Q: What does SevenNet-0 (machine-learned potential) give for AlO<sub>4</sub>ScZn (R3m)?
A: The shear modulus (Hill average) is 63.33 GPa, the Young's modulus (Hill average) is 168.6 GPa, the elastic constant C11 is 250.7 GPa, the elastic constant C12 is 126.3 GPa, the elastic constant C13 is 117.6 GPa and the elastic constant C33 is 272.9 GPa.

Q: What does MACE-MPA-0 (machine-learned potential) give for ZB AsGa?
A: The shear modulus (Hill average) is 33.21 GPa, the Young's modulus (Hill average) is 85.06 GPa, the elastic constant C11 is 92.00 GPa, the elastic constant C12 is 50.91 GPa, the elastic constant C44 is 45.83 GPa and the Poisson's ratio (Hill average) is 0.281.
Experimentally, it has a shear modulus of 47 GPa (polycrystal, 298 K), a Young's modulus of 116 GPa, a C11 of 118.1 GPa, a C12 of 53.7 GPa (cubic, single crystal), a C44 of 59.5 GPa (298 K) and a Poisson's ratio of 0.29 (sphalerite).

Q: What does SevenNet-0 (machine-learned potential) give for Mo<sub>2</sub>Nb (P-3m1)?
A: The shear modulus (Hill average) is 43.78 GPa, the Young's modulus (Hill average) is 123.7 GPa, the elastic constant C11 is 299.3 GPa, the elastic constant C12 is 215.2 GPa, the elastic constant C13 is 195.3 GPa and the elastic constant C33 is 314.9 GPa.

Q: What does r²SCAN give for As<sub>2</sub>Hf<sub>3</sub>S<sub>3</sub> (P-62m) (remark: doubtful: the cell is unstable against strain in DFT)?
A: The shear modulus (Hill average) is 24.70 GPa, the Young's modulus (Hill average) is 68.60 GPa, the elastic constant C11 is 235.2 GPa, the elastic constant C12 is 103.6 GPa, the elastic constant C13 is 38.93 GPa and the elastic constant C33 is 143.3 GPa.

Task: estimate the PET-MAD-S 1.6 (machine-learned potential) result for AlMo<sub>2</sub>W (Imm2).
Answer: shear modulus (Hill average) 107.0 GPa, Young's modulus (Hill average) 272.9 GPa, highest zone-centre vibration of the computed cell 361.7 cm⁻¹, energy of mixing from Mo3Al and W3Al in the Immm structure 3.159 meV/atom, Poisson's ratio (Hill average) 0.276 and longitudinal speed of sound in a polycrystal 5.666 km/s

Q: What does PET-OMat-S (machine-learned potential) give for CuFe (P4/mmm)?
A: The shear modulus (Hill average) is 61.94 GPa, the Young's modulus (Hill average) is 163.3 GPa, the Poisson's ratio (Hill average) is 0.318, the longitudinal speed of sound in a polycrystal is 5.262 km/s, the transverse speed of sound in a polycrystal is 2.718 km/s and the elastic Debye temperature is 397.7 K.

Q: What does CHGNet 0.3.0+D3(BJ) (machine-learned potential) give for sphalerite-type CdTe?
A: The shear modulus (Hill average) is 1.83 GPa, the Young's modulus (Hill average) is 5.38 GPa, the elastic constant C11 is 33.06 GPa, the elastic constant C12 is 31.27 GPa, the elastic constant C44 is 2.94 GPa and the Poisson's ratio (Hill average) is 0.472.
In the lab, it shows a shear modulus of 14.2 GPa, a Young's modulus of 38.4 GPa, a C11 of 53.51 GPa (zincblende, 298 K), a C12 of 36.5 GPa (cubic, single crystal, 300 K, ultrasonic or resonance frequency), a C44 of 19.5 GPa and a Poisson's ratio of 0.4.

Q: What does EAM (force field) give for Fe<sub>2</sub>Ni<sub>3</sub>Pt<sub>3</sub> (Pmm2)?
A: The shear modulus (Hill average) is 49.24 GPa, the Young's modulus (Hill average) is 135.9 GPa and the Poisson's ratio (Hill average) is 0.380.

Task: estimate the optB88-vdW result for Ge<sub>3</sub>Si<sub>7</sub> (Imm2).
Answer: shear modulus (Hill average) 59.38 GPa and Young's modulus (Hill average) 142.1 GPa

Task: estimate the DFT-LDA result for GeSb<sub>2</sub>SeTe<sub>3</sub> (R3m).
Answer: shear modulus (Hill average) 27.69 GPa, Young's modulus (Hill average) 68.46 GPa, elastic constant C11 94.56 GPa, elastic constant C12 23.93 GPa and elastic constant C13 28.60 GPa

Q: What does MACE-MPA-0 (machine-learned potential) give for BiO<sub>4</sub>PSe<sub>4</sub>Ta<sub>2</sub> (Cm)?
A: The shear modulus (Hill average) is 14.85 GPa, the Young's modulus (Hill average) is 37.08 GPa, the highest zone-centre vibration of the computed cell is 805.0 cm⁻¹, the energy of mixing from BiTaO2Se2 and PTaO2Se2 in the Pm structure is -13.08 meV/atom, the Poisson's ratio (Hill average) is 0.249 and the longitudinal speed of sound in a polycrystal is 2.683 km/s.

Task: estimate the MACE-MPA-0 (machine-learned potential) result for Mg4ZnO5 (Immm).
Answer: shear modulus (Hill average) 99.81 GPa, Young's modulus (Hill average) 245.8 GPa, Poisson's ratio (Hill average) 0.232, longitudinal speed of sound in a polycrystal 8.316 km/s, transverse speed of sound in a polycrystal 4.915 km/s and elastic Debye temperature 758.8 K

Q: What does PET-OMAD-S (machine-learned potential) give for C<sub>3</sub>HfTa<sub>2</sub> (I4/mmm)?
A: The shear modulus (Hill average) is 163.1 GPa, the Young's modulus (Hill average) is 410.0 GPa, the elastic constant C11 is 487.3 GPa, the elastic constant C12 is 246.6 GPa, the elastic constant C13 is 105.2 GPa and the elastic constant C33 is 639.0 GPa.

Task: estimate the Stillinger-Weber (force field) result for Hg<sub>4</sub>Se<sub>3</sub>Te (P-43m).
Answer: shear modulus (Hill average) 17.40 GPa, Young's modulus (Hill average) 46.68 GPa, highest zone-centre vibration of the computed cell 210.7 cm⁻¹, energy of mixing from HgSe and HgTe in the F-43m structure 6.603 meV/atom, Poisson's ratio (Hill average) 0.341 and longitudinal speed of sound in a polycrystal 2.965 km/s

Q: What does WC give for cubic BaSnO3 (Pm-3m)?
A: The shear modulus (Hill average) is 99.14 GPa, the Young's modulus (Hill average) is 241.9 GPa, the elastic constant C11 is 282.5 GPa, the elastic constant C12 is 74.96 GPa, the elastic constant C44 is 96.16 GPa and the Poisson's ratio (Hill average) is 0.220.
As measured, BaSnO3 (Pm-3m) has a shear modulus of 99.9 GPa (cubic, ceramic, 298 K, about 95% dense), a Young's modulus of 244 GPa (cubic, ceramic, 298 K, about 95% dense) and a Poisson's ratio of 0.22 (ceramic, 298 K, 95% dense, derived from measured E and G).

Task: estimate the PET-OMat-S (machine-learned potential) result for Ge<sub>2</sub>SeSn<sub>2</sub>Te<sub>3</sub> (Cm).
Answer: shear modulus (Hill average) 16.33 GPa, Young's modulus (Hill average) 41.07 GPa, highest zone-centre vibration of the computed cell 168.2 cm⁻¹, energy of mixing from SnGeTe2 and SnGeSe2 in the Pm structure 3.015 meV/atom, Poisson's ratio (Hill average) 0.258 and longitudinal speed of sound in a polycrystal 2.943 km/s

Task: estimate the PET-MAD-S 1.6+D3(BJ) (machine-learned potential) result for Al<sub>4</sub>AsGaP<sub>4</sub> (R3m).
Answer: shear modulus (Hill average) 46.76 GPa, Young's modulus (Hill average) 117.3 GPa, elastic constant C11 150.7 GPa, elastic constant C12 48.47 GPa, elastic constant C13 38.51 GPa and elastic constant C33 162.4 GPa

Q: What does SevenNet-0+D3(BJ) (machine-learned potential) give for CdMgO<sub>6</sub>Zn<sub>4</sub> (C2)?
A: The shear modulus (Hill average) is 33.13 GPa, the Young's modulus (Hill average) is 91.39 GPa, the highest zone-centre vibration of the computed cell is 533.6 cm⁻¹ and the energy of mixing from MgZn5O6 and MgCd5O6 in the C2 structure is 7.223 meV/atom.

Q: What does SevenNet-0+D3(BJ) (machine-learned potential) give for InGa5P5As (P3m1)?
A: The shear modulus (Hill average) is 25.59 GPa, the Young's modulus (Hill average) is 68.72 GPa, the elastic constant C11 is 108.0 GPa, the elastic constant C12 is 55.35 GPa, the elastic constant C13 is 51.45 GPa and the elastic constant C33 is 123.8 GPa.

Task: estimate the LAK result for In<sub>3</sub>N<sub>4</sub>Sc (Pm-3m).
Answer: shear modulus (Hill average) 103.0 GPa, Young's modulus (Hill average) 258.0 GPa, energy of mixing from InN and ScN in the Fm-3m structure 46.57 meV/atom, Poisson's ratio (Hill average) 0.252, longitudinal speed of sound in a polycrystal 6.537 km/s and transverse speed of sound in a polycrystal 3.765 km/s

Task: estimate the MACE-MPA-0 (machine-learned potential) result for HfHgO<sub>3</sub> (R32).
Answer: shear modulus (Hill average) 27.25 GPa, Young's modulus (Hill average) 68.27 GPa, elastic constant C11 152.8 GPa, elastic constant C12 86.79 GPa, elastic constant C13 -14.18 GPa and elastic constant C33 69.74 GPa

Task: estimate the SevenNet-0 (machine-learned potential) result for Ge<sub>2</sub>Si<sub>4</sub>W<sub>3</sub> (Fmm2).
Answer: shear modulus (Hill average) 56.96 GPa and Young's modulus (Hill average) 155.3 GPa

Q: What does GGA-PBEsol give for Al<sub>2</sub>CdSb<sub>4</sub>Sn (Cm) (remark: doubtful)?
A: The shear modulus (Hill average) is 22.25 GPa, the Young's modulus (Hill average) is 57.66 GPa, the Poisson's ratio (Hill average) is 0.296, the longitudinal speed of sound in a polycrystal is 3.893 km/s, the transverse speed of sound in a polycrystal is 2.097 km/s and the elastic Debye temperature is 220.3 K.

Q: What does MACE-MPA-0 (machine-learned potential) give for In3Al3P2As4 (C222)?
A: The shear modulus (Hill average) is 28.92 GPa, the Young's modulus (Hill average) is 76.13 GPa, the highest zone-centre vibration of the computed cell is 381.7 cm⁻¹, the Poisson's ratio (Hill average) is 0.316, the Vickers hardness (empirical estimate) is 4.366 GPa and the longitudinal speed of sound in a polycrystal is 5.002 km/s.